r²SCAN predicts that Hf6InAl (P4/mmm) has an interband ε<sub>2</sub> at 3 eV of 15 and an interband ε<sub>2</sub> at 5 eV of 7.0.